an unsupported 3-cation-layer slab model of the rutile (P42/mnm) TiO₂ (101) surface (bare surfaces) was studied in r2SCAN+rVV10 (remark: not checked against measurements), where its longitudinal surface stress along the 4.58 Å edge of the surface cell (negative if compressive) equals 0.70 N/m, its τ_⊥ (surface stress normal to the 4.58 Å cell edge, tension positive) equals 0.69 N/m and its magnitude of the surface shear stress along the 4.58 Å cell edge equals 0.04 N/m.